1. LiMn2F7 (C2/c, no. 15): r2SCAN+U heat of formation -2.86 eV atom⁻¹
2. Pd2Sn4Bi3 (R-3m, no. 166): r²SCAN heat of formation -0.16 eV atom⁻¹
3. Li2Pt2S5 (C2/m, no. 12): r2SCAN+rVV10 heat of formation -0.71 eV atom⁻¹
4. Ag2GaAlTe4 (I-4, no. 82): r²SCAN heat of formation -0.39 eV atom⁻¹
5. VSi2O6 (C2/m, no. 12): r2SCAN+rVV10 heat of formation -2.88 eV atom⁻¹
6. Mn5IrSn2 (P4/mmm): r²SCAN heat of formation -0.18 eV atom⁻¹
7. CoFe3O6 (R-3): r²SCAN heat of formation -1.57 eV atom⁻¹
8. La3MgAlS7 (P63, no. 173), without spin polarization: HSE heat of formation -2.08 eV atom⁻¹
9. potassium hexafluoroantimonate (Fm-3m, no. 225): GGA-PBE heat of formation -2.55 eV atom⁻¹
10. Mg3HgSe4 (P-43m, no. 215): r2SCAN+rVV10 heat of formation -1.14 eV atom⁻¹
11. CuMn2Se3 (Cmc21): r2SCAN+rVV10 heat of formation -0.63 eV atom⁻¹
12. LaIrH6 (R-3m, no. 166): r²SCAN heat of formation -0.51 eV atom⁻¹
13. K2AgH3 (Cmce, no. 64): r²SCAN heat of formation -0.21 eV atom⁻¹
14. Cs2CdICl3 (P21/m, no. 11): r2SCAN+rVV10 heat of formation -1.81 eV atom⁻¹
15. YbCuAs (P63/mmc, no. 194), without spin polarization: r²SCAN heat of formation -0.96 eV atom⁻¹
16. TlBeF3 (P21/m, no. 11): r2SCAN+rVV10 heat of formation -2.90 eV atom⁻¹
17. NaCeIO6 (P312, no. 149): r²SCAN heat of formation -1.63 eV atom⁻¹
18. BiSbF6 (P1, no. 1): PBE0 heat of formation -2.40 eV atom⁻¹
19. Sc3Hf3NiGa2 (P-62m, no. 189): GGA-PBE heat of formation -0.38 eV atom⁻¹
20. Li2AlMoO4 (Pc): r2SCAN+U heat of formation -2.49 eV atom⁻¹
21. CsGaO2 (P212121, no. 19): GGA-PBEsol heat of formation -1.84 eV atom⁻¹
22. Ba3NiRuSbO9 (P-3m1): r2SCAN+U heat of formation -2.25 eV atom⁻¹
23. KRhO2 (R-3m): r²SCAN heat of formation -1.28 eV atom⁻¹
24. Mg2P2Se6 (R-3, no. 148): r2SCAN+rVV10 heat of formation -0.73 eV atom⁻¹